Simulation summary

## CoSi (P213), isolated 1.1 nm thick (100) slab, thickness 20 atomic layers, each face terminated by Co and Si and cut 0.87 Å above the subsurface Co/Si layer, ordered Cl adatoms on the top face only, areal density 5.2 nm⁻²
RPBE on rescaled r2SCAN geometries results
remark: not checked against measurements
surface binding energy per adsorbed Cl atom with respect to ½ Cl2 (negative if favourable, not ZPE-corrected): -1.65 eV

## NiSi (Pnma), isolated 0.67 nm thick (010) slab, 4 layers of atoms, upper face decorated with ordered chlorine adatoms at an areal density of 3.5 nm⁻²
r²SCAN results
remark: not checked against measurements
surface binding energy per adsorbed Cl atom with respect to ½ Cl2 (negative if favourable, not ZPE-corrected): -2.27 eV

## MoSi2 (I4/mmm), free-standing 1.19 nm thick (101) film, 12 atomic layers, both faces Si-terminated and cut 0.99 Å above the next Mo layer, with 7.4 Cl atoms/nm² adsorbed in an ordered layer on the top face
PBEsol on rescaled r2SCAN geometries results
remark: not checked against measurements; the adsorbed atoms are so close that they probably repel and overlap
surface binding energy per adsorbed Cl atom with respect to ½ Cl2 (negative if favourable, not ZPE-corrected): -2.36 eV